Computed values

Iridium-193 Mössbauer spectra of hexagonal IrZr3Sc3Te2 (P-62m) was studied in DFT-r2SCAN, where its isomer shift at Ir nuclei with respect to a metallic Ir absorber equals 2.71 mm/s.
Within r2SCAN+U shifted to the HSE06 gap, orthorhombic AuMnAgO4 (Imma) is found to have a calculated absorption onset energy minus bandgap of 0.14 eV, an optical absorption edge at 10 μm⁻¹ (direct transitions only) of 1.79 eV, a direct absorption coefficient at 589 nm of 16 per μm and an ideal solar cell efficiency η (thickness L = 0.5 μm, direct absorption) of 29.0 %.
Within DFT-HSE06, tetragonal Fr2SeBr4Cl2 (I4/mmm) is found to have a calculated bandgap energy of 2.61 eV.
Within DFT-r2SCAN, Nb6VCr (I4/mmm) is found to have an E_f of 0.08 eV per atom.
monoclinic ZnO2F2 (P2/c) was studied in r2SCAN+rVV10, where its absolute value of eQV_zz/h at the oxygen nucleus equals 8.83 MHz, its highest O NQR frequency equals 2.65 MHz, its EFG tensor eigenvalue V_zz for F equals -4.45 ×10²¹ V/m² and its fluorine electric field gradient (EFG) asymmetry parameter equals 0.02.
Within DFT-r2SCAN, orthorhombic Hf2NiLaN4 (Cmcm) is found to have a bulk resistivity times mean free path along the axis where the product is largest of 100 ×10⁻¹⁶ Ω m² and a charge-current spin polarization P_j of -82 %.
Within r2SCAN+rVV10, monoclinic Sn2MgTe4 (C2/m) is found to have a tin 5s occupation number per atom of 1.8, a tin 5s band centre (filled states only, valence band top at zero) of -6.26 eV, a tin 5p occupation number per atom of 2.0, a tellurium 5s occupation number per atom of 1.8, a tellurium 5s band centre (filled states only, valence band top at zero) of -11.27 eV and a tellurium 5p occupation number per atom of 4.5.
hexagonal In2AuLa6 (P-62m) was studied in DFT-r2SCAN, where its E_f equals -0.51 eV per atom.
Antimony-121 Mössbauer spectra of wittichenite-type Cu3SbS3 was studied in DFT-r2SCAN, where its isomeric shift of Sb referred to InSb equals -4.65 mm/s, its quadrupole coupling eQV_zz at the Sb site equals 10.91 mm/s, its EFG tensor eigenvalue V_zz for Sb equals -24.9 ×10²¹ V/m² and its antimony electric field gradient (EFG) asymmetry parameter equals 0.08.
Within r2SCAN+rVV10, monoclinic HgBrF5 (C2/c) is found to have an E_f of -1.23 eV per atom.
RbTlF4 (Pbcm) was studied in DFT-HSE06, where its calculated minimum direct band gap equals 4.64 eV, its calculated E_g^SOC equals 4.52 eV and its calculated E_g^dir (with SOC) equals 4.62 eV.
trigonal NdCaCsBr6 (P-31c) was studied in r2SCAN+rVV10, where its ΔE(VB1–VB2) equals 0.00 eV.
Within r2SCAN shifted to the HSE06 gap, trigonal CrLaPoO6 (P-31c) is found to have a calculated absorption onset energy minus bandgap of 0.12 eV, an optical absorption edge at 10 μm⁻¹ (direct transitions only) of 2.30 eV, a direct absorption coefficient at 589 nm of 0.00 per μm and an ideal solar cell efficiency η (thickness L = 0.5 μm, direct absorption) of 16.1 %.
Within DFT-r2SCAN, monoclinic EuSrN4 (C2) is found to have a calculated bandgap energy of 0.00 eV.
Na3MoO4F (Pnma) was studied in DFT-r2SCAN, where its effective electron mass in the a direction equals 3.8 m0 and its m_e* along b equals 7.0 m0.
tetragonal HfMg5Sc4 (P4/mmm) was studied in DFT-r2SCAN, where its energy width ΔE of the hyperbolic window equals 0.00 eV and its avg. Im ε_inter for λ from 800 to 2500 nm equals 24.
triclinic MoPb2CsF8 (P-1) was studied in DFT-HSE06, where its calculated bandgap energy equals 3.31 eV.
Within DFT-r2SCAN, monoclinic IrNiAs6 (C2/m) is found to have a N(E_F) of 0.38 per eV per atom.
Within DFT-r2SCAN, tetragonal RhFe4 (I4/mmm) is found to have a bulk resistivity times mean free path along the axis where the product is largest of 14.1 ×10⁻¹⁶ Ω m² and a charge-current spin polarization P_j of 57 %.
Mn2Pd3 (I4/mmm) was studied in DFT-r2SCAN, where its Fermi-level DOS projected onto Mn 3d orbitals (per eV per Mn atom) equals 0.15 and its Fermi-level DOS projected onto Pd 4d orbitals (per eV per Pd atom) equals 0.14.
cubic Pb13Rh4Pr3 (Pm-3n) was studied in DFT-r2SCAN, where its lead 6p occupation number per atom equals 2.4 and its centre of gravity of the occupied Pb 6p states with respect to the Fermi energy equals -2.79 eV.
orthorhombic CuPdSr2As4 (Amm2) was studied in DFT-r2SCAN, where its mean Sr Bader volume equals 18.9 Å^3, its mean Pd Bader volume equals 20.0 Å^3, its mean Cu Bader volume equals 14.6 Å^3 and its mean As Bader volume equals 25.2 Å^3.
Within r2SCAN+U shifted to the HSE06 gap, tetragonal Ra2CmMoO6 (I4/mmm) is found to have a calculated absorption onset energy minus bandgap of 0.93 eV, an optical absorption edge at 10 μm⁻¹ (direct transitions only) of 2.84 eV, a direct absorption coefficient at 589 nm of 3.5 per μm and an ideal solar cell efficiency η (thickness L = 0.5 μm, direct absorption) of 11.1 %.
Within DFT-r2SCAN, orthorhombic AgBa2Si (Amm2) is found to have an average QTAIM charge of Ba of 1.10 e, an average QTAIM charge of Ag of -0.98 e and an average QTAIM charge of Si of -1.22 e.
Within DFT-HSE06, NaCo5S8 (C2/m) is found to have a calculated minimum direct band gap of 1.52 eV and a calculated E_g^SOC of 1.13 eV.
ZnNi2SbO6 (R3) was studied in r2SCAN+U, where its N(E_F) equals 0.031 per eV per atom.
Within DFT-r2SCAN, orthorhombic Cu2AsSe2S (Cmc21) is found to have an absorption cross section per unit volume of a small sphere in water from 400 to 700 nm of 9.8 μm²/μm³ and an absorption cross section per unit volume of a small sphere in water from 700 to 1350 nm of 8.1 μm²/μm³.
hexagonal Mg15Sc (P-6m2) was studied in DFT-r2SCAN, where its mean atomic volume equals 22.8 Å^3/atom.
Within DFT-r2SCAN, Ca2Mn2Zn15 (R-3m) is found to have a manganese 3d occupation number per atom of 5.7, a centre of gravity of the occupied Mn 3d states with respect to the Fermi energy of -3.44 eV, a zinc 3d occupation number per atom of 10 and a centre of gravity of the occupied Zn 3d states with respect to the Fermi energy of -7.72 eV.
orthorhombic CrK2As2 (Ibam) was studied in DFT-HSE06, where its calculated band gap in one spin channel equals 3.08 eV.
Within r2SCAN+U, triclinic ScNi2GeO6 (P1) is found to have a calculated minimum direct band gap of 0.86 eV.
rhombohedral SnCdSbAs (R3m) was studied in r2SCAN+rVV10, where its centre of gravity of the occupied Sb 5s states with respect to the Fermi energy equals -9.60 eV, its antimony 5p occupation number per atom equals 3.5, its centre of gravity of the occupied Sb 5p states with respect to the Fermi energy equals -2.97 eV, its arsenic 4s occupation number per atom equals 1.8, its centre of gravity of the occupied As 4s states with respect to the Fermi energy equals -10.79 eV and its arsenic 4p occupation number per atom equals 4.2.